Within RPBE on rescaled r2SCAN geometries, cleavage fracture on a (111) plane decorated with Ru_Cu substitutional defects in copper (No. 225) (1 Ru per primitive in-plane unit cell (planar density 18.09 × 10¹⁴ cm⁻²), electrically neutral cell, fracture plane between layers originally 2.06 Å apart) (remark: not checked against measurements; may be of another magnetic state) is found to have a change in rigid work of separation per Ru atom relative to the pure crystal of 0.26 eV, a rigid-block cohesive strength estimated at the separation of maximum traction in r2SCAN of 23.6 GPa and a relative change in maximum cleavage stress with respect to the pristine crystal, estimated at the separation where the r²SCAN traction peaks of 36.3 %.